First-principles data

Compound, Symmetry, System, Theory, Remark, Result
VFe3, Pm-3m, -, WC, doubtful, lowest optical-branch frequency at the BZ center (negative for an imaginary mode) 219.8 1/cm
Pb3SnS4, R-3m, +2.4% biaxial strain in the (0001) plane, DFT (LDA), -, lowest optical-branch frequency at the BZ center (negative for an imaginary mode) -48.57 1/cm
SrAl2S4 (strontium thioaluminate), I422, -, r2SCAN+D3(BJ)-ATM, -, direction-averaged hole mass mh (harmonic mean) 1.364 m₀
LiSrBi, P6_3/mmc, -, DD-RSH-CAM, -, computed min. direct gap 1.098 eV; median energy of optical transitions 2.985 eV
SrMgO4, C2, -, RPA@r2SCAN, -, E_form -1.91 eV/atom
SrMg2S3, P-3m1, -, DFT-PBEsol, -, conduction-band effective mass 0.45 m₀
ordered In0.6Al0.4As0.2Sb0.8, R3m, -, DFT (LDA), without LO-TO splitting, highest phonon wavenumber at q = 0 (without LO–TO splitting) 352 1/cm
AgBaIrH6, F-43m, cell parameters taken from NaBaIrH6, DFT-HSE06, -, computed min. direct gap 4.540 eV
CdSnSe2, P4/mmm, -, HSEsol, -, electronic DOS in a window of about ±0.2 eV centered on the Fermi energy 0.146 states/eV per atom
NiAu2Zn, P4/mmm, -, AM05, -, E_form -0.16 eV/atom
TiPdIn, P6_3/mmc, cell parameters taken from TiPdAl, DFT-PBEsol, -, electronic DOS in a window of about ±0.2 eV centered on the Fermi energy 0.661 states/eV per atom; free-carrier plasma energy averaged over all directions 4.625 eV; in-plane Drude plasma frequency 2.974 eV; ωp ∥ c 6.817 eV; ρ × λ (directional average) 10.48 10⁻¹⁶ Ω m²; in-plane ρ0 × λ (⊥ c) 23.07 10⁻¹⁶ Ω m²
Ni4InSb, C2/m, -, MACE-MPA-0 (machine-learned potential), -, lowest optical-branch frequency at the BZ center (negative for an imaginary mode) -46.00 1/cm
PtZn2Al, Pmmn, -, optB86b-vdW, -, V/N 14.4 Å³/atom
Ta2AgAl, I4/mmm, -, DFT-r2SCAN, -, "ρab (phonon-limited, 300 K) 10.49 μΩ-cm; 300 K lattice-scattering resistivity along c 34.26 μΩ-cm; electron-phonon coupling constant λ 0.360; mean free path of electrons at 300 K 9.105 nm"
Lu3SeS2, P-3m1, -, PET-OMAD-S (machine-learned potential), without LO-TO splitting, highest phonon wavenumber at q = 0 (without LO–TO splitting) 283 1/cm
Ba3Zr2PbO9, P-3m1, -, DFT-PBEsol, -, total (electronic + ionic) dielectric constant 55.3
Ti4TaAg3, P4/mmm, -, AM05, -, V/N 16.6 Å³/atom
B2 NiMn, -, "ε_[001] = +3%, uniaxial", rMS-RPBEl, -, net magnetization 2.33 Bohr magnetons per atom
ordered Sn0.5Ge0.25Si0.25, C2, "ε_[100] = +2.4%, uniaxial", DFT-PBEsol, -, lowest optical-branch frequency at the BZ center (negative for an imaginary mode) 50.83 1/cm
CuNbAl2, P4/mmm, -, DFT (LDA), -, V/N 14.2 Å³/atom
Ca3AlGa2Si2NbO14, C2, -, DFT-PBEsol, -, bulk modulus B 107 GPa
CsVCl6, C2/m, -, DFT-r2SCAN, -, E_form -1.50 eV/atom
CaTlSeCl, R3m, -, LDA (VWN), -, computed min. direct gap 2.449 eV
Rh4Pt, I4/m, -, MACE-MPA-0 (machine-learned potential), -, lowest optical-branch frequency at the BZ center (negative for an imaginary mode) 129.9 1/cm
BaPtSeO6, P312, -, r2SCAN+D3(BJ), -, total (electronic + ionic) dielectric constant 9.8
ZrCo2Si2, I4/mmm, -, DFT-HSE06, doubtful: it includes the strain energy of another functional's geometry, E_form -0.68 eV/atom
MgMoSe4, C2/c, biaxially strained by -3% in the (010) plane, DFT (LDA), -, V/N 22.6 Å³/atom
NbW3MoC5, P3m1, -, DFT-PBEsol, -, c33 902.9 GPa; c44 244.3 GPa; ν (Hill average) 0.237; polycrystalline longitudinal sound velocity 7.365 km/s; transverse sound velocity vt of the polycrystalline aggregate 4.324 km/s; Debye temperature ΘD from the average sound velocity 652.8 K
CaPdRhP2, I-4m2, -, DFT-HSE06, -, computed energy band gap 0.00 eV
ordered BaSe0.75Te0.25, I4/mmm, "ε_[110] = +0.5%, uniaxial", DFT-PBEsol, -, V/N 36.9 Å³/atom
V6Mn4CoPd, I4/mmm, -, PET-OMat-S (machine-learned potential), -, V/N 12.4 Å³/atom
RbLiZnF6, P312, "ε_[0001] = +1.5%, uniaxial", BEEF-vdW, "doubtful: the average over energy may be far from the value at the Fermi level itself, and can even change the other way", electronic DOS in a window of about ±0.2 eV centered on the Fermi energy 1.683 states/eV per atom